With binary-encounter-Bethe (BEB) theory on G0W0 levels//ωB97X-D3(BJ), we obtain for gaseous Mn(CO)2 (name: dicarbonylmanganese) (remark: not checked against measurements) a rate coefficient for ionization by electron impact (Maxwell–Boltzmann distribution, k_BT_e = 2 eV) of 9.1e-16 m³/s, a rate coefficient for ionization by electron impact (Maxwell–Boltzmann distribution, k_BT_e = 3 eV) of 4.3e-15 m³/s, a rate coefficient for ionization by electron impact (Maxwell–Boltzmann distribution, k_BT_e = 5 eV) of 1.9e-14 m³/s and a rate coefficient for ionization by electron impact (Maxwell–Boltzmann distribution, k_BT_e = 10 eV) of 8.1e-14 m³/s.
With harmonic transition-state theory on RPBE//rev-vdW-DF2, we obtain for SiH2Cl2* dissociation to SiH2Cl* + Cl* on the Ni/Si termination of NiSi(111), Cl-precovered at 6.9 nm⁻² (periodic surface cell of 1.16 square nanometres) (remark: the layer rearranges into a higher form than its reference, and a lower one may exist) a log10 of the backward rate constant in site⁻¹ s⁻¹ at 300 °C and unit coverages of 1.2.
With harmonic transition-state theory on RPBE//rev-vdW-DF2, we obtain for the reaction NiCp(NO)* + H* → Ni(NO)* + CpH* on Ni(111) (remark: the path's real top is probably higher; only an estimate, as no saddle converged) a log10 of the forward rate constant in site⁻¹ s⁻¹ at 200 °C and unit coverages of -6.0, a log10 of the forward rate constant in site⁻¹ s⁻¹ at 300 °C and unit coverages of -2.8 and a log10 of the forward rate constant in site⁻¹ s⁻¹ at 400 °C and unit coverages of -0.6.
Calculations on the band of the symmetric Ti-O stretch of O bonded to three Ru and Ti (mixed with the Ru-O stretch of O bonded to three Ru and Ti; one mode per cell) at the reacting site after the step Ti(NMe2)4 → Ti(NMe2)3* + NMe2* on Ru(0001), with a quarter layer of O in hcp hollows (2×2) (slab model with a cell area of 1.0 nm²) with rev-vdW-DF2 (remark: the product may have lower forms) yield an average interatomic distance in the bonds that stretch of 1.996 angstrom.
With HSE06 on r²SCAN+rVV10 geometries, we obtain for N,F-codoped polar orthorhombic ZrO2 (Pca2_1) with N on 1.56% and F on 1.56% of the anion sites (Zr32O62NF cell relaxed to zero stress, P reversal in 32 f.u., lowest-energy path obtained with no constraints imposed) (remark: not checked against measurements; its saddle is one of uniform reversal) a polarization reversal barrier of 41.0 meV per formula unit.
With detailed balance with unit sticking on optB88-vdW//rev-vdW-DF2, we obtain for Ti(CH3CH(CH3)O)4 adsorbed on Si/Ti-terminated Ti5Si3(0001) (remark: the same calculation in rev-vdW-DF2 missed its lab check on binding energies) a log10(kd/s⁻¹) for desorption at 200 °C of -18.6, a log10(kd/s⁻¹) for desorption at 300 °C of -11.4 and a log10(kd/s⁻¹) for desorption at 400 °C of -6.4.
With harmonic transition-state theory on RPBE//rev-vdW-DF2, we obtain for the surface reaction Si3H8* → SiH3SiH2SiH2* + H* over CoSi(100) (Co/Si termination) at an acac coverage of 2.6 per nm² (1.56 nm² cell, acac: acetylacetonate) (remark: an adsorbate has partly split; it may split as it lands) a log10 of the forward rate constant in s⁻¹ at 200 °C of 7.9, a log10 of the forward rate constant in s⁻¹ at 300 °C of 8.8 and a log10 of the forward rate constant in s⁻¹ at 400 °C of 9.4.
With LAK on r²SCAN geometries, we obtain for an O atom (bonded to 3 Ga; 3.42 Å from the defect) at an O vacancy with one H 2.5 Å away (charge -1; as H on metal; the missing O was bonded to 3 Ga; the metals nearest to the vacant site are Ga at 1.1 Å, Ga at 1.6 Å, Ga at 2.5 Å, Ga at 3.1 Å and Ga at 3.4 Å) in non-crystalline Ga2O3 (remark: such values missed their lab check; a learned potential made the glass; metals trap two of the electrons) a ¹⁷O quadrupole coupling C_Q (eQV_zz/h) of 5.63 MHz.
With DFT-r2SCAN, we obtain for an O atom (neighbours In at 2.02 Å (which has 5 O), In at 2.05 Å (5 O), In at 2.19 Å (6 O); 2.14 Å from the defect) at an O vacancy (charge +2; the missing O was bonded to 4 In; nearest metals In at 2.3 Å, In at 2.3 Å, In at 2.5 Å, In at 2.7 Å and Ga at 3.8 Å) in amorphous InGaO_x (In/Ga = 2/1) (remark: such values missed their lab check; a learned potential made the glass) a ¹⁷O quadrupole coupling C_Q (eQV_zz/h) of 6.10 MHz and an asymmetry ηQ of the quadrupole coupling tensor of 0.55.
With DFT-r2SCAN, we obtain for an H atom (neighbours Ga at 1.68 Å (which has 4 O), Ga at 1.89 Å (4 O); nearest O at 2.56 and 2.60 Å) at an O vacancy holding one H (charge 0; as H on metal; the missing O was bonded to 2 In and 1 Ga; nearest metals Ga at 1.6 Å, In at 1.7 Å, Ga at 3.3 Å, In at 3.4 Å and Zn at 3.5 Å) in amorphous In-Ga-Zn-O (In:Ga:Zn = 2:1:2) (remark: a learned potential made the glass; it may ionize in a larger cell; this form is never the stable one in HSE06) an integrated s spin density within the atom's PAW sphere of 0.024 electrons.
Calculations on one Ar atom in glassy As2Se3 (most favorable site in one cell, center to nearest glass atom 3.25 Å before insertion, shortest contact after insertion 3.57 Å for Ar–Se) with rev-vdW-DF2 on r²SCAN+rVV10 geometries (remark: not checked against measurements; a learned potential made the glass) yield a ΔE_sol (free gas → dissolved state, negative if exothermic) of -0.16 eV.
Calculations on the gas-phase ion-pair process e⁻ + Mn(NH2)(CO)3 → Mn(CO)3⁺ + NH2⁻ + e⁻ with PBE0-D3(BJ)//ωB97X-D3(BJ) (remark: not checked against measurements) yield a reaction threshold energy from thermochemistry at 0 K of 9.18 eV.
With r²SCAN+rVV10, we obtain for the etch step (*N)2(*NH)Si(NH2) + HF(g) + HF(g) → (*N)(*NH)SiF(NH2) + *NH + HF(g) (HF breaking the Si-N back bond (to *N), with a second HF as the proton's relay) on β-Si3N4(0001) with 6.0 NH2 and 6.0 NH per nm² (1.50 nm² cell) a ZPE(separated products) − ZPE(separated reactants) of 0.16 eV.
With TASK, we obtain for Ca2Pt2Cd intermetallic [Immm, no. 71] (remark: not checked against measurements) a specific Sharvin conductance, (111) plane of 0.557 ×10¹⁵ S/m² and an orientation-averaged ballistic conductance per unit area of 0.510 ×10¹⁵ S/m².
With HISS, we obtain for V_Zn–N_O in indium gallium zinc oxide InGaZnO4 [P2/m, no. 10] (cation-ordered structure, O site coordinated by 2 Ga + 2 Zn (mean distance 1.99 Å), total magnetic moment 2 μB for q = +1 and 1 μB for q = 0) (remark: one charge is never the lowest (negative U); such barriers missed their lab check, and real ones can be far lower) a classical electron trapping barrier from configuration-coordinate potential energy curves, defect charge +1 before capture of 0.03 eV, a nonradiative electron capture barrier in the Marcus approximation, charge state +1 before capture of 0.03 eV, a hole capture barrier Eb (classical, CCD, initial charge state q = 0) of 0.39 eV and an activation barrier for capture of a hole at charge 0, Marcus model of 0.28 eV.
Calculations on Sn_Si–S_O in α-quartz SiO2 [P3221, no. 154] (charge -1, spin 1/2, about C1 symmetry, nucleus: S with 1 Si at 2.04 Å and 1 Sn at 2.49 Å, part of the defect, 2.49 Å from the atom with the most spin) with DD-PBE0 on HSE06 geometries yield a ³³S NQCC of 20.4 MHz and a spin density integrated over the atom's Voronoi cell of 0.282 electrons.